Computed values

Calculations on Ge2Pd2Sr (space group I4/mmm, tetragonal) (at 8 GPa) with PBE yield a theoretical band gap of 0.00 eV. Experimentally, Ge2Pd2Sr (ThCr2Si2 type, I4/mmm) at ambient pressure has a band gap of 0 eV (a metal, no gap). With revPBE, we obtain for B2 YRh (space group Pm-3m) (-2.25% uniaxial strain along [001]) a theoretical band gap of 0.00 eV. With r2SCAN, we obtain for HgS2Se2Zn3 (space group Cm, monoclinic) (-0.75% uniaxial strain along [100]) a theoretical band gap of 0.95 eV. Calculations on AlInP2 (space group P3m1, trigonal) with HSE06@PBE yield a theoretical band gap of 2.16 eV. Experiment gives Al0.5In0.5P (alloy, F-43m) a smallest direct gap of 2.61 eV (film, 6e+17 carriers per cm³, p-type cladding layer in laser structure, photoreflectance). With HSE06, we obtain for CuAu-ordered AsGa2Sb (space group P-4m2, tetragonal) a theoretical band gap of 0.46 eV. When GaAs0.5Sb0.5 (alloy, F-43m) is measured, the band gap is 0.81 eV. With PBEsol+U, we obtain for O4RuV (space group Cmmm, orthorhombic) (+1% biaxial strain in the (001) plane) a theoretical band gap of 0.00 eV. With HSE06+D4, we obtain for AsGa2In2P3 (space group Cm, monoclinic) a theoretical band gap of 1.49 eV. Calculations on rock-salt rubidium iodide (space group Fm-3m, cubic) with PBEsol yield a theoretical band gap of 3.79 eV. As measured, it has a band gap of 6.1 eV (rocksalt). With PBEsol, we obtain for HfWTi2O8 (space group Pmm2) (+1.5% biaxial strain in the (001) plane) a theoretical band gap of 0.00 eV. Calculations on Hf2SnSiO8 (space group Cmm2) with PBE0@PBE yield a theoretical band gap of 5.59 eV. With PBEsol, we obtain for SiSn (space group I212121, orthorhombic) a theoretical band gap of 0.19 eV. With PBE, we obtain for La2LuO6Sc (space group Pm, monoclinic) a theoretical band gap of 3.76 eV.